Calculated properties

According to r2SCAN50, Ba2PbS3 (P-3m1) has a calculated band gap of 5.00 eV.